Computed values

Compound & Space group & System & Method & Result \\
\hline
vanadium manganese aluminum boride (VMnAl2B2) & Amm2, orthorhombic & +2% isotropic strain within the (001) plane & DFT-LDA & net magnetization 0.17 μB/atom \\
tantalum nickel silicide (TaNiSi2) & I4/mmm, tetragonal & pressurized to 7.5 GPa & r2SCAN meta-GGA & V/N 12.9 Å3/atom \\